Computed values

## Li2MgSi2O6 (R-3), under an applied pressure of 12 GPa
PBE results
density: 3.486 g/cm³
mean distance to the nearest neighbour: 1.821 Å
shortest distance from Li to its first shell of neighbours: 1.989 Å
longest distance from Li to its first shell of neighbours: 1.989 Å
change in volume: -21.65 %